DFT results

HSE06+D3 run on C2H12N12O4 (C2/c), at 2 GPa finished: longest distance from O to its first shell of neighbours = 1.005 Å, change in volume = -6.130 %
HSE06+D3 run on β-tellurium dioxide, [001] axis strained uniaxially by -0.8% finished: longest distance from O to its first shell of neighbours = 2.123 Å
r2SCAN run on Ba2BiHfO6 (P-1), -0.8% isotropic strain within the (010) plane finished: longest distance from O to its first shell of neighbours = 2.230 Å, strain normal to the (010) plane = 0.720 %
HSE06 run on orthorhombic lanthanum tantalate finished: longest distance from O to its first shell of neighbours = 2.081 Å